1. Fe17InO24 in Imm2: HSE06 hybrid DFT max abs(m) in Fe atomic spheres 4.00 μ_B, max abs(m) in O atomic spheres 0.22 μ_B